Simulation summary

Bis(ethylcyclopentadienyl)ruthenium adsorbed on a full inhibitor layer of (dimethylamino)trimethylsilane (bound by SiMe3(NMe2) + H* → SiC3H9* + C2H7N; 2.8 per nm²), less one molecule per cell, on a-SiO2 slab with 4.1 surface OH per nm² (cell footprint 1.45 nm²) was studied in r²SCAN+rVV10 (remark: not checked against measurements; one patch of a glass that a learned potential made; the slab has a lower form), where its energy change on adsorption of the intact molecule (negative if bound) equals -0.76 eV.

RuO4 adsorbed on a full inhibitor layer of benzotriazole (bound by benzotriazole + NH2* → C6H4N3* + NH3; 3.4 per nm²) on amorphous Si3N4 surface with 4.3 NH2 nm⁻² and 4.3 NH nm⁻² (cell footprint 1.16 nm²) was studied in HSE06-D3(BJ)//r²SCAN+rVV10 (remark: not checked against measurements; one patch of a glass that a learned potential made; the slab has a lower form), where its energy change on adsorption of the intact molecule (negative if bound) equals -0.64 eV.

Bis(cyclopentadienyl)ruthenium adsorbed on a full inhibitor layer of butanal (bound by butanal → C4H7O* + ½ H2; 3.8 per nm²) on bare (0001) face of ruthenium (cell footprint 1.57 nm²) was studied in r²SCAN+rVV10 (remark: not checked against measurements), where its energy change on adsorption of the intact molecule (negative if bound) equals -0.72 eV.

Within r²SCAN+rVV10, (cyclopentadienyl)tris(dimethylamido)zirconium adsorbed on a-HfO2 slab with 6.7 surface OH per nm² (cell footprint 1.19 nm²) (remark: not checked against measurements; includes a rearrangement of the surface; one patch of a glass that a learned potential made) is found to have an energy change on adsorption of the intact molecule (negative if bound) of -1.78 eV.

MoO2Br2 adsorbed on a full inhibitor layer of aniline (bound by aniline + OH* → C6H6N* + H2O; 4.5 per nm²) on a-Al2O3 slab with 7.2 surface OH per nm² (cell footprint 1.11 nm²) was studied in rev-vdW-DF2//r²SCAN+rVV10 (remark: not checked against measurements; one patch of a glass that a learned potential made; the slab has a lower form), where its energy change on adsorption of the intact molecule (negative if bound) equals -0.27 eV.

Tricarbonyl(trimethylenemethane)ruthenium adsorbed on a full inhibitor layer of ethanol (bound by EtOH → C2H5O* + ½ H2; 6.7 per nm²) on bare (110) face of tungsten (cell footprint 1.48 nm²) was studied in optB88-vdW//r²SCAN+rVV10 (remark: not checked against measurements), where its energy change on adsorption of the intact molecule (negative if bound) equals -0.53 eV.